According to RPBE//rev-vdW-DF2, the reaction Ni(dmap)2* → Ni(dmap)* + dmap* on Ni/Si-terminated NiSi(111) precovered with 5.2 Cl per nm² (1.54 nm² cell, dmap: 1-dimethylamino-2-propoxide) (remark: the layer rearranges into a higher form than its reference, and a lower one may exist; the search may have missed a lower arrangement of the layer; a lower path may have been missed; the reactant is unbound in this method, so this means little; the top lies below the separated reactants or products) has a forward barrier Ea,fwd, referenced to the adsorbed reactant of -0.07 eV.

At the optB88-vdW//rev-vdW-DF2 level, HCOOH(ads) → CHOH(ads) + O(ads) on Ir(211) at a CO precoverage of 9.1 nm⁻² (surface cell area 1.09 nm²) (remark: the same calculation in rev-vdW-DF2 missed its lab check on clean surfaces' barriers; the barrier may be too high, as the path starts above the reactants' lowest state) shows a forward barrier Ea,fwd, referenced to the adsorbed reactant of 1.51 eV, an activation energy of the reverse reaction from the separately adsorbed products of 0.44 eV, an ETS relative to the gas-phase reactant of 0.82 eV and an ETS(covered) − ETS(clean), both relative to the gas phase of 1.30 eV.

According to r2SCAN+rVV10//rev-vdW-DF2, the reaction Ru(C6H6)(chd)* → Ru(cyclo[CH2CHCHCHCHCH])(C6H6)* + H* on Ru(10-15) (chd: 1,3-cyclohexadiene) (remark: the same calculation in rev-vdW-DF2 missed its lab check; an adsorbate's ring lies on the surface, and has nearly left its metal; DFT didn't follow the whole path) has a forward barrier Ea,fwd, referenced to the adsorbed reactant of 0.41 eV.

According to optB88-vdW//rev-vdW-DF2, HCHO(ads) → HCO(ads) + H(ads) on Mo(110) at a (CH3)3CN precoverage of 2.9 nm⁻² (surface cell area 1.75 nm²) (remark: the same calculation in rev-vdW-DF2 missed its lab check on clean surfaces' barriers) has a forward barrier Ea,fwd, referenced to the adsorbed reactant of 0.38 eV and an activation energy of the reverse reaction from the separately adsorbed products of 0.76 eV.

At the rev-vdW-DF2 level, the reaction Al(N(CH3)2)I2* → AlI2* + N(CH3)2* on Al/Cu-terminated θ-CuAl2(101) (remark: this method missed its lab check) shows a forward barrier Ea,fwd, referenced to the adsorbed reactant of 0.63 eV and an ETS relative to the gas-phase reactant of -1.68 eV.

At the rev-vdW-DF2 level, the reaction Mo(Cp)* → Mo* + (Cp)* on Si-terminated Mo5Si3(110) (remark: this method missed its lab check; the saddle has no imaginary mode on a rigid slab; a much lower path may exist) shows a forward barrier Ea,fwd, referenced to the adsorbed reactant of 3.09 eV.

According to optB88-vdW//rev-vdW-DF2, the reaction Rh(acac)(cod)* → Rh(acac)* + cod* on Rh(211) precovered with 5.6 CH3 per nm² (1.78 nm² cell, acac: acetylacetonate, cod: 1,5-cyclooctadiene) (remark: the same calculation in rev-vdW-DF2 missed its lab check on clean surfaces' barriers; the layer rearranges into a higher form than its reference, and a lower one may exist; a lower path may have been missed; DFT didn't follow the whole path) has a forward barrier Ea,fwd, referenced to the adsorbed reactant of 3.00 eV and an ETS relative to the gas-phase reactant of 1.88 eV.

According to r2SCAN+rVV10//rev-vdW-DF2, the dissociation of adsorbed Al(N(CH3)2)2I into adsorbed Al(N(CH3)2)2 and adsorbed I on Al-terminated D0₂₃-ZrAl3(110) (remark: the same calculation in rev-vdW-DF2 missed its lab check) has a forward barrier Ea,fwd, referenced to the adsorbed reactant of 0.36 eV and an ETS relative to the gas-phase reactant of -2.91 eV.